Relaxed structures from a DFT study of C on Si's site near the interface of SiO2 on the polar faces of 4H-SiC

They can include metastable forms and reference structures, such as a clean host or a free molecule. Learned potentials proposed many of the starting structures, and made any amorphous part.

A periodic cell (C183H16O126Si239, charge +1, net moment 1 μB), relaxed in HSE06:
564
Lattice="10.6704 11.089 0 -11.524 11.089 0 -0.8096 0.6209 25.9901" pbc="T T T"
C 4.065 4.627 0.507
C 3.623 15.723 0.519
C -7.918 7.638 0.643
C 3.179 7.619 0.629
C 0.978 5.296 0.732
C -4.939 6.852 0.721
C 6.168 6.853 0.708
C -2.828 9.019 0.719
C 8.284 9.04 0.707
C 7.543 12.134 0.739
C -6.587 12.716 0.663
C 4.507 12.723 0.651
C 1.459 13.47 0.74
C -1.539 14.13 0.719
C 1.889 2.382 0.779
C -1.078 3.05 0.803
C -1.905 6.059 0.817
C 0.188 8.282 0.811
C -5.79 9.806 0.813
C 5.312 9.815 0.786
C -8.776 10.571 0.785
C 2.32 10.557 0.761
C -0.672 11.189 0.76
C 10.431 11.206 0.782
C -3.586 12.065 0.804
C -4.493 14.963 0.774
C 6.606 14.976 0.784
C 0.523 16.45 0.759
C -2.268 17.159 0.792
C -0.233 19.388 0.838
Si 2.758 5.847 1.177
Si -7.894 13.984 1.247
Si 3.201 13.982 1.242
Si 2.348 16.96 1.191
Si 4.883 8.082 1.337
Si 1.901 8.812 1.348
Si -4.071 10.285 1.336
Si 7.036 10.331 1.284
Si 0.165 14.66 1.324
Si -2.789 15.396 1.344
Si -5.788 16.207 1.298
Si 5.313 16.211 1.309
Si -3.661 18.42 1.327
Si 0.611 3.58 1.402
Si -2.357 4.315 1.401
Si -0.22 6.578 1.448
Si -3.237 7.308 1.365
Si -6.208 8.08 1.361
Si -9.186 8.836 1.372
Si -1.115 9.485 1.385
Si -7.056 11.042 1.385
Si 4.037 11.04 1.365
Si 1.033 11.744 1.378
Si -10.062 11.759 1.406
Si -4.932 13.249 1.374
Si 6.172 13.262 1.357
Si -1.541 20.606 1.401
Si -1.901 12.411 1.496
Si 9.208 12.457 1.513
Si -0.637 17.713 1.526
C 2.756 5.841 3.127
C 2.325 16.937 3.128
C -3.218 7.313 3.245
C -6.215 8.068 3.236
C 4.883 8.069 3.216
C 1.91 8.803 3.233
C -4.062 10.297 3.23
C 7.038 10.312 3.196
C 4.038 11.034 3.241
C -4.928 13.237 3.25
C 6.169 13.238 3.24
C -7.9 13.986 3.171
C 3.192 13.985 3.16
C 0.187 14.71 3.214
C -2.781 15.452 3.227
C -5.793 16.197 3.194
C 5.302 16.196 3.203
C -3.633 18.403 3.213
C 0.622 3.609 3.275
C -2.36 4.354 3.27
C -0.217 6.569 3.297
C -1.095 9.519 3.262
C -7.058 11.035 3.259
C -10.053 11.759 3.278
C 1.044 11.758 3.254
C -1.913 12.486 3.324
C 9.178 12.478 3.343
C -0.647 17.672 3.335
C 1.485 19.898 3.25
C -1.522 20.615 3.274
Si 2.344 4.126 3.829
Si 4.451 6.339 3.825
Si 6.596 8.569 3.829
Si 4.884 14.472 3.848
Si 1.914 15.214 3.811
Si -4.084 16.682 3.843
Si 4.028 17.427 3.837
Si 0.212 1.898 3.935
Si -0.65 4.843 3.901
Si -3.656 5.589 3.864
Si 1.502 7.07 3.855
Si -1.512 7.8 3.896
Si -4.5 8.56 3.862
Si -7.483 9.309 3.884
Si 3.61 9.305 3.866
Si 0.623 10.024 3.88
Si -2.366 10.746 3.906
Si 8.726 10.756 3.91
Si -5.35 11.515 3.881
Si 5.745 11.516 3.865
Si -8.336 12.269 3.871
Si 2.761 12.264 3.856
Si -0.209 12.99 3.907
Si -3.224 13.728 3.882
Si 7.872 13.721 3.898
Si -6.214 14.475 3.852
Si -1.082 15.93 3.889
Si 1.083 18.17 3.875
Si -1.949 18.906 3.909
Si 0.195 21.121 3.898
C 2.346 4.125 5.736
C 4.456 6.343 5.725
C 1.497 7.073 5.747
C -4.505 8.561 5.75
C 6.594 8.563 5.727
C -6.21 14.47 5.746
C 4.885 14.468 5.743
C 1.913 15.214 5.72
C -4.077 16.685 5.733
C 4.027 17.43 5.733
C 0.202 1.898 5.803
C -0.654 4.849 5.775
C -3.655 5.594 5.75
C -1.511 7.808 5.773
C -7.486 9.304 5.771
C 3.61 9.303 5.757
C 0.624 10.03 5.77
C -2.368 10.759 5.779
C 8.725 10.755 5.785
C -5.352 11.506 5.764
C 5.744 11.504 5.753
C -8.338 12.262 5.767
C 2.759 12.261 5.754
C -0.221 12.992 5.779
C -3.223 13.725 5.759
C 7.87 13.72 5.774
C -1.08 15.936 5.761
C 1.071 18.164 5.757
C -1.941 18.899 5.779
C 0.196 21.119 5.784
Si 0.643 3.63 6.386
Si -2.368 4.36 6.378
Si 2.766 5.844 6.384
Si -0.213 6.578 6.374
Si -3.229 7.324 6.371
Si -6.21 8.065 6.382
Si 4.887 8.066 6.368
Si -9.186 8.801 6.401
Si 1.911 8.798 6.388
Si -1.082 9.532 6.4
Si -4.079 10.277 6.402
Si 7.016 10.276 6.397
Si -7.058 11.028 6.401
Si 4.039 11.025 6.39
Si -10.04 11.759 6.412
Si 1.057 11.758 6.398
Si -1.941 12.489 6.38
Si 9.153 12.485 6.392
Si -4.936 13.228 6.379
Si 6.159 13.224 6.38
Si -7.909 13.983 6.392
Si 3.186 13.98 6.383
Si 0.215 14.718 6.378
Si -2.795 15.451 6.37
Si -5.792 16.201 6.358
Si 5.304 16.197 6.365
Si 2.338 16.93 6.386
Si -0.642 17.667 6.372
Si -3.66 18.415 6.364
Si -1.513 20.624 6.408
C -0.209 6.583 8.245
C -3.233 7.332 8.24
C -1.944 12.483 8.249
C -2.791 15.448 8.243
C -5.795 16.203 8.238
C 5.3 16.2 8.243
C -0.638 17.671 8.243
C -3.663 18.422 8.234
C 0.647 3.629 8.259
C -2.364 4.357 8.251
C 2.762 5.843 8.278
C -6.209 8.063 8.27
C 4.888 8.066 8.26
C -9.188 8.798 8.284
C 1.909 8.799 8.275
C -1.084 9.537 8.28
C -4.08 10.281 8.287
C 7.014 10.28 8.284
C -7.06 11.022 8.291
C 4.035 11.022 8.283
C -10.043 11.76 8.296
C 1.053 11.762 8.284
C 9.151 12.48 8.259
C -4.939 13.218 8.257
C 6.154 13.215 8.258
C -7.908 13.976 8.286
C 3.186 13.976 8.279
C 0.22 14.719 8.251
C 2.334 16.929 8.278
C -1.512 20.626 8.286
Si -1.931 6.115 8.827
Si -1.482 14.196 8.845
Si -4.531 14.949 8.833
Si 6.566 14.946 8.836
Si -2.361 17.205 8.823
Si -1.055 3.106 8.851
Si 1.055 5.347 8.912
Si -4.931 6.83 8.892
Si -7.907 7.565 8.92
Si 3.191 7.567 8.914
Si 0.201 8.302 8.9
Si -2.798 9.046 8.904
Si -5.786 9.784 8.925
Si 5.309 9.785 8.921
Si -8.763 10.524 8.921
Si 2.332 10.524 8.912
Si -11.76 11.268 8.912
Si -0.662 11.268 8.904
Si -3.647 12.009 8.914
Si 7.448 12.007 8.917
Si -6.638 12.743 8.942
Si 4.456 12.741 8.938
Si -9.612 13.492 8.928
Si 1.484 13.491 8.921
Si -7.488 15.699 8.917
Si 3.609 15.696 8.918
Si 0.627 16.435 8.91
Si -5.36 17.922 8.887
Si -0.228 19.39 8.903
Si -3.228 20.136 8.904
C -1.043 3.093 10.708
C -1.933 6.12 10.671
C -1.471 14.183 10.702
C -4.54 14.938 10.68
C 6.556 14.936 10.683
C -2.362 17.211 10.668
C 1.053 5.343 10.817
C -4.93 6.83 10.784
C -7.904 7.567 10.82
C 3.194 7.569 10.816
C 0.195 8.296 10.787
C -2.801 9.045 10.794
C -5.787 9.784 10.825
C 5.309 9.785 10.822
C -8.769 10.524 10.804
C 2.327 10.525 10.798
C -11.765 11.275 10.799
C -0.668 11.276 10.792
C -3.644 12.013 10.82
C 7.451 12.012 10.824
C -9.615 13.499 10.829
C 1.481 13.5 10.824
C -7.484 15.699 10.82
C 3.612 15.698 10.82
C 0.625 16.431 10.815
C -5.358 17.92 10.781
C -0.233 19.384 10.789
C -3.23 20.135 10.795
C -6.643 12.74 10.866
C 4.452 12.74 10.864
Si -2.364 4.354 11.09
Si -2.791 15.444 11.088
Si -5.326 5.092 11.388
Si -0.257 6.561 11.395
Si -3.214 7.299 11.386
Si -9.201 8.799 11.417
Si 1.897 8.8 11.415
Si -1.083 9.543 11.391
Si -4.076 10.281 11.437
Si 7.018 10.281 11.44
Si -10.052 11.765 11.408
Si 1.045 11.765 11.403
Si -1.937 12.516 11.45
Si -4.917 13.255 11.448
Si 6.178 13.254 11.45
Si -5.752 16.183 11.386
Si -0.685 17.65 11.395
Si -3.643 18.388 11.385
Si -1.512 20.632 11.394
Si -1.511 1.426 11.454
Si 0.604 3.622 11.456
Si 2.765 5.844 11.451
Si -6.195 8.06 11.464
Si 4.901 8.061 11.462
Si -7.075 10.999 11.48
Si 4.021 10.999 11.478
Si -7.922 13.992 11.499
Si 3.173 13.991 11.498
Si 0.176 14.711 11.453
Si 2.337 16.931 11.453
C -2.359 4.337 12.812
C -2.785 15.427 12.81
C -5.281 5.081 13.265
C -0.286 6.531 13.293
C -3.197 7.268 13.279
C -9.221 8.795 13.289
C 1.877 8.796 13.287
C -1.082 9.558 13.258
C -4.078 10.28 13.323
C 7.017 10.281 13.327
C -10.05 11.767 13.262
C 1.047 11.767 13.258
C -5.707 16.17 13.263
C -0.714 17.619 13.292
C -3.625 18.357 13.278
C -1.51 20.646 13.26
C -1.517 1.452 13.427
C 0.562 3.626 13.405
C 2.784 5.859 13.353
C -6.179 8.054 13.403
C 4.918 8.055 13.401
C -7.079 10.98 13.4
C 4.017 10.98 13.399
C -1.943 12.541 13.422
C -4.904 13.268 13.376
C 6.192 13.267 13.379
C 0.135 14.715 13.403
C 2.355 16.947 13.355
C -7.943 14.011 13.459
C 3.153 14.011 13.458
Si -0.905 4.793 13.84
Si -3.46 5.436 13.788
Si -1.502 7.814 13.841
Si -1.332 15.881 13.839
Si -3.887 16.524 13.786
Si -1.93 18.902 13.841
Si -2.744 2.881 13.871
Si -6.545 6.297 13.918
Si 4.554 6.298 13.917
Si 1.42 7.072 13.889
Si -10.482 10.045 13.878
Si 0.616 10.046 13.877
Si -2.369 10.775 13.923
Si 8.727 10.774 13.927
Si -3.169 13.97 13.868
Si 0.992 18.16 13.89
Si 0.222 1.874 13.989
Si 2.244 4.198 14.037
Si -4.433 8.526 13.956
Si 6.662 8.526 13.956
Si -7.544 9.215 14.029
Si 3.552 9.215 14.03
Si -5.355 11.52 13.961
Si 5.737 11.521 13.966
Si -8.365 12.237 13.959
Si 2.731 12.237 13.957
Si -0.205 12.962 13.986
Si -6.176 14.504 13.956
Si 4.919 14.504 13.957
Si 1.815 15.285 14.039
C -2.379 4.407 15.128
C -2.805 15.494 15.126
H 1.261 7.144 15.336
H 0.831 18.231 15.337
O -6.314 6.158 15.547
O 4.791 6.161 15.545
O -1.558 7.946 15.47
O -10.432 10.213 15.522
O 0.666 10.215 15.521
O -1.987 19.03 15.471
O 0.42 1.657 15.649
O -4.105 8.563 15.585
O 6.99 8.56 15.586
O -7.778 8.938 15.645
O 3.319 8.938 15.646
O -2.362 10.514 15.553
O 8.733 10.509 15.557
O -5.463 11.539 15.576
O 5.618 11.543 15.582
O -8.578 12.117 15.589
O 2.519 12.118 15.586
O -0.007 12.747 15.646
O -6.014 14.719 15.586
O 5.079 14.718 15.587
O 1.985 4.488 15.651
O 1.553 15.573 15.656
Si -2.609 9.004 16.119
Si -3.039 20.088 16.12
H -2.396 4.449 16.213
Si -10.003 11.632 16.21
Si 1.095 11.634 16.21
H -2.823 15.534 16.212
Si -6.347 16.002 16.513
Si 4.745 16 16.515
H -0.717 1.762 17.083
Si 2.391 5.137 17.087
O 2.434 6.752 17.085
Si -8.029 8.243 17.102
Si 3.061 8.25 17.107
Si -5.313 11.841 17.14
Si 5.764 11.856 17.145
H -1.142 12.855 17.088
Si 1.961 16.223 17.091
O 2.007 17.837 17.084
O -4.085 12.87 17.326
O 6.997 12.878 17.325
O -7.655 15.659 17.395
O 3.438 15.654 17.4
O -4.843 5.277 17.651
O -2.348 8.95 17.687
O -6.647 12.548 17.74
O 4.433 12.575 17.745
O -5.267 16.362 17.654
O -2.779 20.026 17.689
O -6.573 8.186 17.785
O 4.513 8.2 17.8
O -9.89 11.488 17.812
O 1.212 11.499 17.812
O -1.104 1.547 17.941
O -5.039 10.408 17.853
O 6.035 10.425 17.867
O -1.517 12.641 17.951
O -9.028 9.091 18.054
O 2.058 9.099 18.054
O 1.497 4.591 18.319
O 1.067 15.693 18.334
Si -2.931 13.237 18.393
Si 8.161 13.257 18.376
O -2.394 3.787 18.505
Si -5.529 9.071 18.625
Si 5.555 9.084 18.641
O -2.826 14.856 18.551
O -2.157 6.485 18.706
O -2.602 17.563 18.723
Si -2.715 7.992 18.929
Si -9.631 10.314 18.922
Si 1.461 10.323 18.927
Si -3.157 19.072 18.93
O -4.326 8.077 19.034
O -4.764 19.175 19.04
Si -6.991 13.304 19.135
Si 4.099 13.326 19.146
Si -5.235 5.049 19.246
Si -5.677 16.126 19.245
O -8.554 13.685 19.26
O 2.54 13.721 19.31
O -6.067 14.573 19.416
O 5.03 14.59 19.426
Si -2.415 5.08 19.48
Si -2.863 16.162 19.507
Si 1.872 3.706 19.637
H -6.281 5.953 19.716
O 0.055 10.029 19.655
Si 1.422 14.819 19.663
H -6.73 17.025 19.707
O -0.368 21.097 19.651
O -3.368 12.51 19.774
O 7.729 12.565 19.776
O -6.249 9.556 19.973
O 4.852 9.566 19.999
O -3.89 5.237 20.127
O 2.496 10.665 20.148
O -4.342 16.324 20.14
O 0.514 3.01 20.177
O -8.606 10.648 20.152
O 0.061 14.119 20.194
O -2.059 8.597 20.261
O -6.588 12.25 20.283
O 4.513 12.264 20.282
O -2.492 19.678 20.262
O -1.326 4.855 20.645
Si -7.056 10.76 20.653
Si 4.04 10.778 20.663
O -1.781 15.958 20.688
Si -1.012 9.686 20.816
Si -1.461 20.79 20.791
O 2.433 4.641 20.866
O 1.94 15.775 20.905
Si -0.523 3.602 21.283
O -1.856 10.97 21.33
O 9.228 10.984 21.296
Si -2.876 12.23 21.277
Si 8.232 12.267 21.27
Si -0.989 14.683 21.303
O -1.562 2.462 21.736
O -2.036 13.547 21.727
O 1.071 6.687 21.762
O 0.479 17.739 21.837
O -0.233 9.002 22.064
O -0.703 20.12 22.075
Si 1.661 5.229 22.168
O -6.606 10.659 22.206
O 4.494 10.704 22.219
O -4.198 12.002 22.209
O 6.914 12.033 22.204
Si 1.155 16.301 22.222
O 0.411 4.213 22.479
O -0.067 15.262 22.528
Si 0.211 7.627 22.757
Si -0.172 18.821 22.807
Si -5.495 11.486 23.059
Si 5.614 11.535 23.055
O -1.106 6.785 23.226
O 2.546 5.46 23.505
O 2.036 16.586 23.554
O -1.539 18.121 23.57
O -6.323 12.603 23.857
O 4.812 12.667 23.859
O 1.17 7.91 24.039
O 0.817 19.105 24.025
O -2.252 4.457 24.128
O 3.654 14.79 24.227
O -3.172 15.407 24.239
O -1.313 2.034 24.341
O -6.061 5.997 24.32
O -7.11 8.234 24.294
O -4.39 8.197 24.319
O 3.961 8.205 24.283
O 2.389 10.113 24.344
O -4.943 10.585 24.268
O 6.158 10.627 24.268
O 0.004 11.24 24.34
O -1.832 13.046 24.288
O -7.345 14.784 24.25
O -6.446 17.089 24.318
O -4.799 19.31 24.342
O -8.647 10.187 24.388
O -2.377 10.318 24.36
O -11.084 11.223 24.367
O -8.922 12.723 24.402
O 2.202 12.664 24.374
O -2.804 21.471 24.357
Si -1.487 5.87 24.491
Si -7.83 16.25 24.608
Si 3.224 16.261 24.621
Si -5.763 7.502 24.847
Si 5.329 7.513 24.833
Si -8.579 8.636 24.804
Si 2.455 8.56 24.769
Si 7.317 9.689 24.843
Si -7.44 13.29 24.767
Si 3.65 13.293 24.757
C -1.627 17.703 24.774
Si -3.785 9.643 24.85
Si 1.504 11.314 24.909
Si -9.589 11.358 24.939
Si -1.469 11.581 24.888
Si 9.645 11.632 24.91
Si -2.874 14.044 25.023
Si -2.283 3.12 25.069
O -0.083 5.655 25.313
O -0.575 17.163 25.285
O -2.766 17.897 25.329
O -2.519 6.756 25.38
O -4.12 13.01 25.402
O 7.044 13.218 25.355
H 0.597 14.067 25.633
H 0.995 3.012 25.676
H -0.644 8.851 25.708
H -6.597 10.449 25.711
H 4.475 10.447 25.684
H -5.278 15.563 25.67
H 5.828 15.586 25.68
H -1.055 19.993 25.733
